Simulation summary

Q: What does r²SCAN ΔSCF on r²SCAN+rVV10 geometries give for a Cl atom (in Cl2Si; bonded to Si) of reacted SiHCl3 (split into Cl2Si (on O and Ru), H (on Ru) and Cl (on Ru)) on O(2×2)/Ru(0001) surface with hcp-site O at 1/4 ML coverage (coverage 0.99 per nm²) (remark: not checked against measurements; other products may be lower)?
A: The core-level Cl 2p3/2 binding-energy shift (relative to Cl bonded to Si in gaseous SiHCl3, after adding the adsorbate-free surface's work function) is -2.64 eV, the initial-state part of the Cl 2p3/2 shift (relative to Cl bonded to Si in gaseous SiHCl3, after adding the adsorbate-free surface's work function) is -0.40 eV and the final-state (screening) part of the Cl 2p3/2 shift (relative to Cl bonded to Si in gaseous SiHCl3, after adding the adsorbate-free surface's work function) is -2.24 eV.

Q: What does PBEsol ΔSCF on r²SCAN+rVV10 geometries give for a Cl atom (bonded to Si; accepting 2 H bonds from O) of intact adsorbed SiH3Cl on amorphous Al2O3 surface with OH at an areal density of 7.2 nm⁻² (coverage 0.90 per nm²) (remark: not checked against measurements; one small patch, and a learned potential made the glass; the surface is metastable, as it has a lower form; a bond of the surface opens)?
A: The core-level Cl 2p3/2 binding-energy shift (relative to Cl bonded to Si in gaseous SiH3Cl) is -2.84 eV.

Task: estimate the PBEsol ΔSCF on r²SCAN+rVV10 geometries result for a Cl atom (in CH3Cl2HfO; bonded to Hf; Cl-Hf 2.39 Å) of the adsorbed product of the step O-HfCl3* + MeOH → O-HfCl2(OMe)* + HCl (earlier: HfCl4 binds at O-H and loses Cl as HCl) on (101) surface of α-cristobalite SiO2 with a single-silanol density of 4.9 nm⁻² (coverage 0.61 per nm²) (remark: not checked against measurements; the product may have lower forms).
Answer: core-level Cl 2p3/2 binding-energy shift (relative to Cl bonded to Hf in gaseous HfCl4) -1.33 eV

Task: estimate the PBEsol ΔSCF on r²SCAN+rVV10 geometries result for a Cl atom (bonded to 2 Hf of the surface) of reacted SiCl4 (split into Cl3Si (on Hf and O) and Cl (on Hf)) on clean monoclinic HfO2(-111) surface (coverage 0.76 per nm²) (remark: not checked against measurements; other products may be lower).
Answer: core-level Cl 2p3/2 binding-energy shift (relative to Cl bonded to Si in gaseous SiCl4) -3.15 eV

Task: estimate the PBEsol ΔSCF on r²SCAN+rVV10 geometries result for a Cl atom (in C3H7Cl2Si; bonded to Si; one of 2 alike) of the adsorbed product of the step Si-H* + Si(nPr)Cl3 → Si-Si(nPr)Cl2* + HCl on Si(100)-(2×1), with one H on each dimer atom (coverage 0.85 per nm²) (remark: not checked against measurements; the product may have lower forms).
Answer: core-level Cl 2p3/2 binding-energy shift (relative to Cl bonded to Si in gaseous Si(nPr)Cl3) -1.94 eV